1. tetragonal BaSO₄ (I4₁/amd, No. 141): DFT (PBE) theoretical min. direct gap 5.31 eV
2. Rb4LiTlO4 (I222): hybrid DFT (HSE06) theoretical min. direct gap 3.02 eV
3. rhombohedral Al₂TlCsO₄ (R3, No. 146): DFT (r2SCAN) theoretical min. direct gap 4.44 eV
4. hexagonal CaZrB₂O₆ (P6₃/m, No. 176): hybrid DFT (HSE06) theoretical min. direct gap 6.23 eV
5. rhombohedral Er₄Ba₃O₉ (R3, No. 146): hybrid DFT (HSE06) (remark: 4f levels left out) theoretical min. direct gap 5.14 eV
6. triclinic AlO(OH)·H₂O (P1, No. 1): r²SCAN+rVV10 theoretical min. direct gap 5.94 eV
7. InSiSe3 (P21/c): r²SCAN+rVV10 theoretical min. direct gap 1.39 eV
8. monoclinic SnZrNa₂S₄ (C2/c, No. 15): DFT (r2SCAN) theoretical min. direct gap 1.56 eV